Computed values

Formula & Space group & Functional & Result & experiment \\
\hline
Nb2AgSe4 & Cmce & r2SCAN meta-GGA & crystal density 6.31 g cm⁻³; energy relative to competing phases 17 meV atom⁻¹; cohesive energy 4.54 eV per atom & - \\
GeF2 & Pnma & r2SCAN+D4 & crystal density 3.88 g cm⁻³; energy relative to competing phases 16 meV atom⁻¹ & GeF2 (orthorhombic, P212121): density 3.64 g/cm³ (298 K) \\
MoKO2 & R-3m & r2SCAN+U & crystal density 5.03 g cm⁻³; energy relative to competing phases 5 meV atom⁻¹ & - \\
KSr2Nb3Ru8Sn5 & P4/mmm & r2SCAN meta-GGA & crystal density 7.49 g cm⁻³; energy relative to competing phases 12 meV atom⁻¹; cohesive energy 5.14 eV per atom; DOS at E_F 0.18 per eV per atom & - \\
Ba2P7Br & P21/m & r2SCAN meta-GGA & crystal density 3.61 g cm⁻³; energy relative to competing phases -23 meV atom⁻¹; cohesive energy 3.85 eV per atom & - \\
Mn6TaSi6 & P6/mmm & r2SCAN meta-GGA & crystal density 6.87 g cm⁻³; energy relative to competing phases 40 meV atom⁻¹; cohesive energy 4.61 eV per atom; DOS at E_F 0.31 per eV per atom & - \\
MgCa2Te3 & P63/mcm & r2SCAN+rVV10 & crystal density 4.47 g cm⁻³; energy relative to competing phases 60 meV atom⁻¹; cohesive energy 3.86 eV per atom & - \\
Ni3CoP8 & R-3 & r2SCAN meta-GGA & crystal density 5.01 g cm⁻³; energy relative to competing phases 51 meV atom⁻¹; cohesive energy 4.22 eV per atom; DOS at E_F 0.29 per eV per atom & - \\
Co2HfScSi2 & Pmn21 & r2SCAN meta-GGA & crystal density 7.60 g cm⁻³; energy relative to competing phases -3 meV atom⁻¹; cohesive energy 5.66 eV per atom; DOS at E_F 0.22 per eV per atom & - \\
Ga3Rb & I-4m2 & r2SCAN+rVV10 & crystal density 5.05 g cm⁻³; energy relative to competing phases -52 meV atom⁻¹; cohesive energy 2.71 eV per atom & - \\
TiHfMg2O6 & R3 & r2SCAN+U & crystal density 5.72 g cm⁻³; energy relative to competing phases 39 meV atom⁻¹ & - \\
WCo3La4O12 & P21/c & r2SCAN+U & crystal density 7.18 g cm⁻³; energy relative to competing phases 10 meV atom⁻¹ & - \\